First-principles data

A substitutional N impurity at the P site (next to 4 In) in orthorhombic Al1 As6 In7 P2 (Pmm2) (1 in every 4 substituted) was studied in HSE06 (remark: doubtful: it includes the strain energy of another functional's geometry), where its energy of substitution equals 1.54 eV.
Within MACE-MPA-0 (machine-learned potential), a substitutional La impurity at the Ca site (18-fold site) in triclinic Ca3 Pt4 Zn7 (P-1) (1 in every 6 substituted) is found to have an energy of substitution of -0.67 eV.
A substitutional Zr impurity at the Hf site in tetragonal Hf2 Si1 (I4/mcm) (1 in every 16 substituted) was studied in PET-MAD-S 1.6 (machine-learned potential), where its energy of substitution equals -0.08 eV.
A substitutional Rb impurity at the Ba site (site 3 of 3) in 6H-Ba₄Ta₂O₉ (P6₃/m) (1 in every 8 substituted) was studied in SevenNet-l3i5 (machine-learned potential), where its energy of substitution equals 3.12 eV.
Cu substituting for Al (next to 1 C and 3 N) in Al8C3N4 (R-3m) (1 in 24) was studied in PBEsol, where its energy of substitution equals 4.77 eV.
Within mBEEF, a substitutional Cl impurity at the O site (4-fold site) in post-perovskite CaIrO₃ (1 in every 18 substituted) (remark: doubtful: it includes the strain energy of another functional's geometry) is found to have an energy of substitution of 2.95 eV.
Within HSE06+D3(BJ), Au substituting for Sn (site 1 of 7) in CdSn7O8 (P4mm) (1 in 14) (remark: doubtful: the cells may differ in a second way, such as a distortion that only some of them made, so their differences needn't come from the stated change) is found to have an energy of substitution of 1.49 eV.
Within PBEsol, a substitutional Ga impurity at the Ge site in monoclinic Cl3 Ge1 K1 (P2₁/m) (1 in every 6 substituted) is found to have an energy of substitution of 0.33 eV.
Within HSE06+D3(BJ), a substitutional Sn impurity at the Sb site in rhombohedral Bi2 S3 Sb2 (R-3m) (1 in every 8 substituted) (remark: doubtful: it includes the strain energy of another functional's geometry) is found to have an energy of substitution of 0.53 eV.
A substitutional Au impurity at the Ta site in β-TaNO (P2₁/c) (1 in every 8 substituted) was studied in PET-OMat-S+D3(BJ) (machine-learned potential), where its energy of substitution equals 10.29 eV.
A substitutional N impurity at the O site (next to 2 Al and 2 Ga) in orthorhombic Al2 Cu1 Ga3 O8 (Imm2) (1 in every 16 substituted) was studied in rMS-RPBEl (remark: doubtful: it includes the strain energy of another functional's geometry), where its energy of substitution equals 2.49 eV.
A substitutional Ga impurity at the Si site in orthorhombic Ni1 Si1 (Pmmn) (1 in every 16 substituted) was studied in r2SCAN+SOC (remark: doubtful: it includes the strain energy of another functional's geometry), where its energy of substitution equals 0.10 eV.
Within r2SCAN+D4, a substitutional Te impurity at the Br site (site 2 of 2) in monoclinic Br2 Cl1 Cs4 H1 (P2/m) (1 in every 8 substituted) is found to have an energy of substitution of 3.19 eV.
A substitutional Mg impurity at the Na site (site 3 of 3) in monoclinic Na5 Np1 O6 (C2/m) (1 in every 15 substituted) was studied in PBEsol, where its energy of substitution equals -2.07 eV.
Pd substituting for Co (site 2 of 4) in Zr3Co8In (P3m1) (1 in 24) was studied in r2SCAN, where its energy of substitution equals -0.46 eV.
Within r2SCAN, a substitutional Bi impurity at the Si site in tetragonal Ag2 Mg1 S4 Si1 (I-42m) (1 in every 4 substituted) is found to have an energy of substitution of 2.67 eV.
La substituting for Sr in Sr2Pt3NiAl4 (C222) (1 in 6) was studied in BEEF-vdW (remark: doubtful: it includes the strain energy of another functional's geometry), where its energy of substitution equals -0.62 eV.
Within vdW-DF2, a substitutional Sn impurity at the P site in monoclinic Ba1 O8 P2 Si1 (C2/m) (1 in every 8 substituted) (remark: doubtful: it includes the strain energy of another functional's geometry) is found to have an energy of substitution of 6.05 eV.
Sn substituting for Ga in GaAl5Sb6 (R3) (1 in 4) was studied in r2SCAN, where its energy of substitution equals 1.22 eV.
Within vdW-DF3-opt2, a substitutional Pb impurity at the Sn site in rhombohedral Ge4 S1 Se4 Sn1 (R3m) (1 in every 4 substituted) (remark: doubtful: it includes the strain energy of another functional's geometry) is found to have an energy of substitution of -0.11 eV.
Within HSE06, a substitutional Zn impurity at the Au site in monoclinic Au1 Li1 P2 (Cc) (1 in every 10 substituted) is found to have an energy of substitution of 0.77 eV.
Si substituting for In in PtIn2 (Fm-3m) (1 in 16) was studied in MACE-MPA-0 (machine-learned potential), where its energy of substitution equals 0.28 eV.
Si substituting for C (site 1 of 2) in Ti2CN (P-1) (1 in 6) was studied in HSE06, where its energy of substitution equals 4.58 eV.
Within LDA, In substituting for Si in MgCu2SiS2Se2 (Fmm2) (1 in 4) (remark: doubtful: it includes the strain energy of another functional's geometry) is found to have an energy of substitution of 0.63 eV.